{"formula": "Ca₂PdAs", "sg": "Fm3̄m", "xc": "DFT (r2SCAN)", "enthalpy of formation [eV per atom]": -0.93}
{"formula": "TiSiTe", "sg": "I4/mmm", "xc": "r2SCAN+rVV10", "enthalpy of formation [eV per atom]": -0.60}
{"formula": "IrBr2F2", "sg": "Cmmm", "xc": "optB86b-vdW", "enthalpy of formation [eV per atom]": -0.92}
{"formula": "ZnGa₄", "sg": "P4/mmm", "xc": "r2SCAN+rVV10", "enthalpy of formation [eV per atom]": 0.10}